TASK on r²SCAN geometries predicts that β-Ga₂O₃ (space group C2/m) doped with 1.6×10²¹ cm⁻³ Si (4.17% substitution on the Ga sublattice) (periodic neutral impurity centers of C_1h symmetry, 4 O in the first coordination shell, pristine r2SCAN lattice vectors, non-SOC calculation) (remark: not checked against measurements) has a band velocity renormalization v/v_undoped at the Fermi surface (corrected for Brillouin-zone folding) of 0.99, a band-unfolding weight on the Fermi surface of 98 %, a Si band character at E_F of 0.7 % and a site-projected band weight at the Fermi surface (replaced atom, before doping) of 2.2 %.